Computed values

1. monoclinic In₅Te₆ (indium telluride) (space group C2/m, #12), (001) facet: r2SCAN+rVV10 γ_surf 0.38 J/m²
2. tetragonal Ca₃Ga₂GeO₁₂Sn₂ (space group I4₁/acd, #142): r2SCAN Λ50 at 300 K (phonon BTE, r2SCAN) 53.6 nm, four-phonon contribution to the total scattering rate of heat-carrying phonons at 300 K (BTE, r2SCAN) 3.5 %
3. orthorhombic UFeSi (uranium iron silicide) (space group Pnma, #62): r2SCAN formation energy -0.36 eV atom⁻¹
4. zinc-blende gallium arsenide (space group F-43m, #216): G0W0 from r2SCAN (with r2SCAN's spin-orbit coupling added) calculated lowest direct G₀W₀ quasiparticle gap including SOC 1.46 eV, calculated G₀W₀+SOC gap difference Eg(direct) − Eg(fundamental) 0.00 eV